tetragonal Pt2RhSn (P4/mmm, No. 123); r²SCAN; mean Bader charge (Pt): -0.50 e; mean Bader charge (Rh): -0.14 e; mean Bader charge (Sn): 1.14 e
La3Co2Zn2 (C2/m); r²SCAN; bulk modulus: 52 GPa
orthorhombic Y2Rh2Ir3B4 (Fmmm, No. 69); r²SCAN; resistivity times mean free path along worst axis: 30.9 ×10⁻¹⁶ Ω m²
tetragonal Zr2Pd (I4/mcm, No. 140); r²SCAN; interband ε2 (0.5 eV): 112; interband ε2 (0.75 eV): 78; interband ε2 (1 eV): 61; interband ε2 (1.25 eV): 43; interband ε2 (1.5 eV): 31; interband ε2 (2 eV): 22
monoclinic C8H5NO3 (P2_1/c, No. 14); r²SCAN+rVV10; distance to the next valence band: 0.00 eV
tetragonal Hg2AuInS4 (I-42m, No. 121); r²SCAN+rVV10; interband ε2 (3 eV): 4.7; interband ε2 (5 eV): 5.7
La2ScAg (P4mm); r²SCAN; electrons per atom (filled shells, Ag 4d): 9.7; band centre from the Fermi level (filled shells, Ag 4d): -5.11 eV
trigonal Ba4Cr2NbS9 (P321, No. 150); r²SCAN; mean Bader basin volume (Ba): 26.2 Å³; mean Bader basin volume (Cr): 9.6 Å³; mean Bader basin volume (Nb): 14.2 Å³; mean Bader basin volume (S): 27.8 Å³
monoclinic ZrCu3Zn (P2_1/m, No. 11); r²SCAN; permittivity at 633 nm (ε1): -5.4; permittivity at 633 nm (ε2): 18
orthorhombic Ca2Au3Bi (Pmm2, No. 25); r²SCAN; states at Fermi level with spin-orbit coupling: 0.33 per eV per atom
monoclinic C8H10MnN4O6 (P2_1/c, No. 14); HSE06; calculated band gap: 3.99 eV
monoclinic LiFe4CrO8 (C2/m, No. 12); r²SCAN+U; energy above hull: 13 meV/atom; density: 4.75 g/cm³
tetragonal La2Pd2Sn (P4/mbm, No. 127); r²SCAN; interband ε2 (0.5 eV): 81; interband ε2 (0.75 eV): 32; interband ε2 (1 eV): 30; interband ε2 (1.25 eV): 25; interband ε2 (1.5 eV): 20; interband ε2 (2 eV): 12
LiCeF4 (I41/a); r²SCAN+U shifted to the HSE06 gap; refractive index at long wavelengths: 1.48; electronic permittivity: 2.21; refractive index at 589 nm: 1.49; birefringence at long wavelengths: 0.022; birefringence at 589 nm: 0.024; Abbe number: 99
YSc2Cu3 (P4/mmm); r²SCAN; reflectance (450 nm): 30 %; reflectance (550 nm): 41 %; reflectance (633 nm): 45 %; reflectance (650 nm): 48 %
LiPuO2 (P21/c); HSE06; calculated band gap: 2.24 eV
Sr2OSe (P4/nmm); r²SCAN; r2SCAN gap without the coupling: 2.87 eV
cubic MgPdAgGe (F-43m, No. 216); r²SCAN; interband ε2 (0.5 eV): 34; interband ε2 (0.75 eV): 27; interband ε2 (1 eV): 16; interband ε2 (1.25 eV): 12; interband ε2 (1.5 eV): 7.9; interband ε2 (2 eV): 16
tetragonal LaThTaN4 (I4mm, No. 107); r²SCAN + SOC; valence spin splitting: 16 meV; conduction spin splitting: 0.00 meV; conduction spin splitting coefficient α: 0.24 eV Å
monoclinic HoTmO2(OH)2 (Pm, No. 6); r²SCAN; electron effective mass: 0.46 electron masses
rhombohedral Sr2CaZn2Ge2 (R-3m, No. 166); r²SCAN+rVV10; interband ε2 (3 eV): 8.3; interband ε2 (5 eV): 5.4
monoclinic Cs2TlGe2I7 (C2/m, No. 12); r²SCAN+rVV10; mean Bader charge (Cs): 0.83 e; mean Bader charge (Tl): 0.74 e; mean Bader charge (Ge): 0.73 e; mean Bader charge (I): -0.55 e
monoclinic C12H15NO6 (P2_1, No. 4); HSE06; calculated band gap: 4.22 eV
tetragonal Ti4CrIr3 (P4/mmm, No. 123); r²SCAN; absorption of a small sphere in water (400 to 700 nm): 9.8 μm²/μm³; absorption of a small sphere in water (700 to 1350 nm): 4.6 μm²/μm³